Simulation summary

We ran LAK on r²SCAN geometries on an O atom (bonded to 1 In, 1 Ga and 2 Zn; 3.47 Å from the defect) at an O vacancy (charge 0; the missing O was bonded to 1 In, 1 Ga and 2 Zn; nearest metals Zn at 1.7 Å, Zn at 1.7 Å, Ga at 1.7 Å, In at 2.4 Å and In at 3.4 Å) in amorphous InGaZnO<sub>4</sub> quenched at 270 K/ps (remark: such values missed their lab check; a learned potential made the glass; includes a lasting rearrangement of the glass) and found that its NQCC C_Q for ¹⁷O is -3.32 MHz.